Within DFT-PBEsol, a neutral potassium interstitial (K_i) in ZrAgKF6 (P312) (27-atom host supercell, chemical potentials taken from the elemental phases) is found to have a defect formation energy of -1.92 eV. A neutral Ru-on-Al antisite in RuPdGaAl (Pmmm) (32-atom cell) was studied in DFT-r2SCAN, where its average nearest-neighbor outward relaxation at the defect site equals 0.048 Å and its maximum displacement of a host atom from its unrelaxed position equals 0.080 Å. Within r2SCAN+D3(BJ), a tellurium-for-sulfur substitution (Te_S) in La2SrS2F4 (I4/mmm) (1/8 substitution) (remark: doubtful: it includes the strain energy of another functional's geometry) is found to have an energy of substitution of 2.14 eV. A (110) slab of AlIrTiMg (F-43m) (film thickness 4.4 Å) was studied in DFT (LDA), where its work function Φ equals 4.25 eV. Within DFT-PBEsol, a neutral phosphorus vacancy defect (Vac_P) in ThBaP2O8 (C2/c) (periodic cell with 48 atoms) (remark: doubtful: the cell isn't fully relaxed) is found to have a total magnetic moment per cell of 1 μ_B and a largest single-site spin moment (m_max) of 0.273 μ_B. Within PET-OMat-S (machine-learned potential), Sb substituting for Pt in PtTe2 (P-3m1) (1 in 9) is found to have an energy of substitution of 1.57 eV. A hafnium-for-vanadium substitution (Hf_V) (next to 2 Ti, 3 V and 9 W) in W5V5Ti2 (P3m1) (1/15 substitution) was studied in DFT-r2SCAN, where its electronic DOS in a window of about ±0.4 eV centered on the Fermi energy equals 1.136 states/eV per atom. Within SevenNet-l3i5+D3(BJ) (machine-learned potential), a (001) slab of YLF (YLiF4) (film thickness 5.3 Å) is found to have a surface energy σ of 0.80 J m⁻².